DFT results

At the ωB97M-V/SMD//B3LYP-D4 level, the second transition state in the aqueous cleavage of the Ge-Si bond of GeH2-Si on an edge of a ten-atom cage cut from silicon and capped with H, as on a (100) face, with Si elsewhere (a cluster model of SiGe) by water (3 further explicit waters, in pure water, direct path with no adduct; at this point: H transfer) shows a central Ge atomic charge (IAO) of 0.65 e and an intrinsic atomic orbital (IAO) charge of the departing silicon of -0.26 e.
At the ωB97M-V/SMD//B3LYP-D4 level, the third transition state in the aqueous cleavage of the Ge-Ge bond of GeH(OH)2-GeH3 (a cluster model of germanium) by water (helped by NH3) (3 further explicit waters, etchant at 1 mol/L, associative path; at this point: H transfer) shows a central Ge atomic charge (IAO) of 1.46 e and an intrinsic atomic orbital (IAO) charge of the departing germanium of -0.10 e.
According to ωB97M-V/SMD//B3LYP-D4, the second transition state in the aqueous cleavage of the Ge-Ge bond of GeH(GeH3)(OH)-GeH3 (a cluster model of germanium) by water (helped by H3PO4) (3 further explicit waters, etchant at 1 mol/L, direct path with no adduct; at this point: H transfer) has a central Ge atomic charge (IAO) of 1.03 e and an intrinsic atomic orbital (IAO) charge of the departing germanium of -0.23 e.
At the ωB97M-V/SMD//B3LYP-D4 level, the second intermediate in the aqueous cleavage of the Ge-Si bond of Ge(OH)2-Si on an edge of a ten-atom cage cut from silicon and capped with H, as on a (100) face, with Si elsewhere (a cluster model of SiGe) by HF (3 further explicit waters, etchant at 1 mol/L, associative path; at this point: with the bond broken and a new group on the center) shows a central Ge atomic charge (IAO) of 1.40 e, an intrinsic atomic orbital (IAO) charge of the departing silicon of -0.39 e and a bond order (Wiberg) of the new Ge–F linkage of 0.60.